r2SCAN run on 3C-SiC, Fe diffusing interstitially, 2+ charge state (remark: At the highest saddle the closed shell isn't the lowest electronic state; If the spin changes on the way, to 4 unpaired electrons, the barrier in r2SCAN could be as low as 2.76 eV; If the spin changes on the way, to 4 unpaired electrons, the barrier in HSE06 could be as low as 2.55 eV; If the spin changes on the way, to 2 unpaired electrons, the barrier in r2SCAN in the smaller cell could be as low as 2.86 eV) finished: migration barrier (in all three dimensions) = 3.44 eV
r2SCAN with HSE06 band edges run on ScAl7N8 in Cm, #8, C_{N}, 4b (0.03 0.26 0.18), allowed μi giving the lowest defect E_form (remark: further charges may be stable) finished: formation energy with Fermi level at valence band top (charge +3) = -0.62 eV, formation energy with Fermi level at valence band top (charge +2) = 0.25 eV, formation energy with Fermi level at valence band top (charge +1) = 1.03 eV, formation energy with Fermi level at valence band top (charge 0) = 1.87 eV, formation energy with Fermi level at valence band top (charge -1) = 4.50 eV
r2SCAN run on Ca2FeN2(001) slab in C2/m, #12, Fe termination above N, from the bulk band edges finished: electron affinity = 2.43 eV
r2SCAN run on PdAuIn2(10-11) slab in P-3m1, #164, half a plane of Pd termination above In finished: surface energy = 0.92 J/m2
r2SCAN run on SrZr(PO4)2(010) slab in P-1, #2, Sr termination above O, from the bulk band edges finished: ionization potential = 5.40 eV
r2SCAN+rVV10 with HSE06 band edges run on Ge4Se9 in Pca21, N on Se's site, site 4a at 0.18 0.54 0.81 finished: transition level above valence band (+1/-1) = 0.62 eV, transition level below conduction band (+1/-1) = 1.66 eV
HSE06 run on Sm2O2(CN2) in P-3m1, #164, Zr_{Sm} (remark: 4f levels left out) finished: transition level above valence band (+1/0) = 4.45 eV, transition level below conduction band (+1/0) = 0.60 eV, transition level above valence band (0/-1) = 4.61 eV, transition level below conduction band (0/-1) = 0.44 eV
HSE06 run on sodalite-type Mg4P6N12S(100) slab, half a plane of P termination above 2 Mg, from the bulk band edges finished: ionization potential = 6.95 eV
r2SCAN+rVV10 run on C2H10AlB5N2O10(100) slab in Pc, #7, H termination above OH2, from the bulk band edges finished: electron affinity = 0.58 eV
r2SCAN run on Zr5C4N(10-11) slab in R-3m, #166, half a plane of N termination above Zr finished: outer atoms move out from slab middle (N) = -0.34 Å
r2SCAN with HSE06 band edges run on Ca5SeS4 in C2/m, F on S's site, site 4i at 0.4 0 0.1, in the growth that favours it most finished: formation energy with Fermi level in mid gap = -0.33 eV
r2SCAN+rVV10 run on Zn0.5Cd0.5Te in P63mc, #186, random alloy finished: mixing energy = 10.1 meV/atom, interaction parameter = 0.081 eV per shared site, density = 5.76 g/cm³, volume above Vegard's law = -0.2 %
r2SCAN run on zinc-blende AlAs in F-43m, O on As's site next to interstitial H (remark: the host may rearrange around O_As–H_i(-2); at or just beyond a band edge in HSE06) finished: transition level above valence band (0/-2) = 1.92 eV
r2SCAN run on La2YRhAl3Si2(011) slab in Amm2, #38, Al termination above LaRhAl finished: work function = 3.65 eV
r2SCAN run on Ba2CaMoO6 in Fm-3m, #225, neutral Vac_{Mo}, Mo-rich limit finished: formation energy = 15.29 eV
DD-RSH-CAM run on chalcopyrite BeGeN2, Ge_{N} (remark: further charges may be stable) finished: transition level above valence band (+3/+2) = 1.45 eV, transition level below conduction band (+3/+2) = 3.68 eV, transition level above valence band (+2/+1) = 1.47 eV, transition level below conduction band (+2/+1) = 3.67 eV, transition level above valence band (+1/0) = 2.25 eV, transition level below conduction band (+1/0) = 2.88 eV